{"compound": "Mn5Si3", "space_group": "No. 193", "system": "antimony-for-silicon substitution (SbSi), with 16.7% antimony", "method": "PBEsol+DMFT", "maximum PM-phase persistent d-shell moment [μB]": 3.197, "largest instantaneous d-shell magnetic moment [μB]": 3.426}
{"compound": "RuIrCuAl(110) surface", "space_group": "No. 99", "system": "thickness t = 6.1 Å", "method": "PBEsol+DMFT", "maximum PM-phase persistent d-shell moment [μB]": 0.194, "largest instantaneous d-shell magnetic moment [μB]": 1.543, "quasiparticle mass renormalization": 1.103}
{"compound": "BaCoSO", "space_group": "No. 11", "system": "strontium-for-barium substitution (SrBa), site fraction 1/8", "method": "PBEsol+DMFT", "maximum PM-phase persistent d-shell moment [μB]": 2.815, "largest instantaneous d-shell magnetic moment [μB]": 2.853}
{"compound": "VCo7", "space_group": "No. 225", "system": "neutral vacant vanadium site (Va_V), periodic cell with 32 atoms", "method": "PBEsol+DMFT", "maximum PM-phase persistent d-shell moment [μB]": 0.725, "largest instantaneous d-shell magnetic moment [μB]": 1.898}
{"compound": "V5S8 (pentavanadium octasulfide)", "space_group": "No. 12", "method": "PBEsol+DMFT", "maximum PM-phase persistent d-shell moment [μB]": 2.096, "largest instantaneous d-shell magnetic moment [μB]": 2.484}
{"compound": "Co2FeAl", "space_group": "Fm-3m", "system": "Pd substituting for Co, 1 in 16", "method": "PBEsol+DMFT", "maximum PM-phase persistent d-shell moment [μB]": 2.562, "largest instantaneous d-shell magnetic moment [μB]": 2.771}
{"compound": "KMnF3 (potassium trifluoromanganate)", "system": "(100) thin film, ~9 Å thick", "method": "PBEsol+DMFT", "remark": "not the ground state", "maximum PM-phase persistent d-shell moment [μB]": 4.913, "largest instantaneous d-shell magnetic moment [μB]": 4.922}
{"compound": "Y7Co2Te2", "space_group": "No. 44", "method": "PBEsol+DMFT", "maximum PM-phase persistent d-shell moment [μB]": 0.160, "largest instantaneous d-shell magnetic moment [μB]": 1.453, "quasiparticle mass renormalization": 1.099}
{"compound": "Ba2FeNbO6 (barium ferroniobate)", "space_group": "No. 123", "system": "neutral vacant iron site (VFe), periodic cell with 40 atoms", "method": "PBEsol+DMFT", "remark": "not the ground state", "maximum PM-phase persistent d-shell moment [μB]": 4.002, "largest instantaneous d-shell magnetic moment [μB]": 4.122}
{"compound": "Fe2P2O7 (iron(II) diphosphate)", "space_group": "No. 14", "system": "(010) surface, thickness t = 14.7 Å", "method": "PBEsol+DMFT", "maximum PM-phase persistent d-shell moment [μB]": 3.894, "largest instantaneous d-shell magnetic moment [μB]": 3.908}
{"compound": "Tl2RuCl2Br4(110) surface", "space_group": "No. 12", "system": "thickness t = 11.3 Å", "method": "PBEsol+DMFT", "maximum PM-phase persistent d-shell moment [μB]": 1.714, "largest instantaneous d-shell magnetic moment [μB]": 2.115}
{"compound": "TaFe2Pb3O9", "space_group": "P-3m1", "system": "neutral O vacancy (next to 2 Fe), 30-atom cell", "method": "PBEsol+DMFT", "maximum PM-phase persistent d-shell moment [μB]": 4.654, "largest instantaneous d-shell magnetic moment [μB]": 4.686}
{"compound": "Ni5Si", "space_group": "Pmmn", "system": "(001) surface, 9.8 Å film", "method": "PBEsol+DMFT", "maximum PM-phase persistent d-shell moment [μB]": 0.397, "largest instantaneous d-shell magnetic moment [μB]": 1.024, "quasiparticle mass renormalization": 1.873}
{"compound": "L12 VPd3", "method": "PBEsol+DMFT", "maximum PM-phase persistent d-shell moment [μB]": 1.628, "largest instantaneous d-shell magnetic moment [μB]": 2.386}
{"compound": "Fe2CoPd3(110) surface", "space_group": "No. 123", "system": "thickness t = 3.7 Å", "method": "PBEsol+DMFT", "maximum PM-phase persistent d-shell moment [μB]": 2.953, "largest instantaneous d-shell magnetic moment [μB]": 3.033}
{"compound": "Ti2FeCoSb2", "space_group": "No. 115", "system": "neutral vacant iron site (VFe), periodic cell with 24 atoms", "method": "PBEsol+DMFT", "maximum PM-phase persistent d-shell moment [μB]": 0.956, "largest instantaneous d-shell magnetic moment [μB]": 1.875}
{"compound": "MnAg3Se4(100) surface", "space_group": "No. 121", "system": "thickness t = 5.8 Å", "method": "PBEsol+DMFT", "maximum PM-phase persistent d-shell moment [μB]": 2.962, "largest instantaneous d-shell magnetic moment [μB]": 3.303}
{"compound": "KV3Sb5 (potassium vanadium antimonide)", "space_group": "No. 191", "system": "bismuth-for-antimony substitution (Bi_Sb) (6-fold site), site fraction 1/15", "method": "PBEsol+DMFT", "maximum PM-phase persistent d-shell moment [μB]": 0.369, "largest instantaneous d-shell magnetic moment [μB]": 1.925}
{"compound": "Ni2Cu", "space_group": "No. 15", "method": "PBEsol+DMFT", "maximum PM-phase persistent d-shell moment [μB]": 0.308, "largest instantaneous d-shell magnetic moment [μB]": 1.016, "quasiparticle mass renormalization": 2.259}
{"compound": "Hf3TiS7Se", "space_group": "No. 8", "system": "neutral vacant sulfur site (VS) (site 3 of 7), periodic cell with 36 atoms", "method": "PBEsol+DMFT", "maximum PM-phase persistent d-shell moment [μB]": 0.632, "largest instantaneous d-shell magnetic moment [μB]": 1.511}
{"compound": "Mn2RuC6N6", "space_group": "No. 162", "system": "neutral interstitial hydrogen atom (H_i), periodic cell with 30 atoms", "method": "PBEsol+DMFT", "maximum PM-phase persistent d-shell moment [μB]": 4.792, "largest instantaneous d-shell magnetic moment [μB]": 4.814}
{"compound": "LaTiO3 (lanthanum titanium trioxide)", "space_group": "No. 12", "system": "(001) surface, thickness t = 11.7 Å", "method": "PBEsol+DMFT", "maximum PM-phase persistent d-shell moment [μB]": 0.128, "largest instantaneous d-shell magnetic moment [μB]": 1.250}
{"compound": "YZrCo2", "space_group": "No. 123", "method": "PBEsol+DMFT", "maximum PM-phase persistent d-shell moment [μB]": 0.469, "largest instantaneous d-shell magnetic moment [μB]": 1.504}
{"compound": "Zr2Ni2Ag", "space_group": "No. 127", "method": "PBEsol+DMFT", "maximum PM-phase persistent d-shell moment [μB]": 0.038, "largest instantaneous d-shell magnetic moment [μB]": 1.033, "quasiparticle mass renormalization": 1.070}